DFT results

At the N12 level, La$_2$Hf$_2$O$_5$Se$_2$ [I4/mmm] shows a hole mass (harmonic mean over directions) of 0.615 m_e.

At the r2SCAN+D3(BJ) level, CdZn3Se2Te2 [Cm] shows a hole mass (harmonic mean over directions) of 0.285 m_e.

At the rVV10 level, a sheet of InGaSe3 [Cmc21] (2 layers) (remark: doubtful) shows a hole mass (harmonic mean over directions) of 1.273 m_e.

At the LDA level, Sr2Ag2ZrS5 [C2/m] (remark: doubtful: the gap is so narrow that the bands may be inverted) shows a hole mass (harmonic mean over directions) of 0.476 m_e.

According to HSE06+D3(BJ), GdSI [Pmmn] has a hole mass (harmonic mean over directions) of 0.865 m_e and a largest spin moment on one atom of 7.018 μB.

According to r²SCAN, In$_2$AlGa$_3$As$_4$Sb$_2$ [P1] has a hole mass (harmonic mean over directions) of 0.094 m_e, a shear modulus (Hill average) of 35.85 GPa, a Young's modulus (Hill average) of 89.93 GPa, an energy of mixing from InAl2As2Sb and InGa2As2Sb in the Cm structure of -2.285 meV/atom, a Poisson's ratio (Hill average) of 0.254 and a Vickers hardness (empirical estimate) of 5.414 GPa.

According to MVS, a nanosheet of β-As$_2$Te$_3$ [R$\bar{3}$m] (layer number N = 1) has a hole mass (harmonic mean over directions) of 0.379 m_e.

According to MVS, Y2S2Se [Immm] (remark: doubtful) has a hole mass (harmonic mean over directions) of 0.737 m_e.

According to GLLB-SC, SrCaSe3S [Aem2] has a hole mass (harmonic mean over directions) of 0.519 m_e.

According to GGA-PBEsol, CaMgNbN3 [C2] has a hole mass (harmonic mean over directions) of 0.594 m_e and a highest zone-centre vibration of the computed cell of 801.5 cm⁻¹.

At the rVV10 level, a nanosheet of ZnS$_2$C$_2$O$_6$F$_6$ [R$\bar{3}$] (layer number N = 1) (remark: doubtful) shows a hole mass (harmonic mean over directions) of 1.940 m_e.

At the HSE12s level, a nanosheet of CdBr$_2$ [P6$_3$mc] (layer number N = 1) (remark: doubtful) shows a hole mass (harmonic mean over directions) of 1.006 m_e.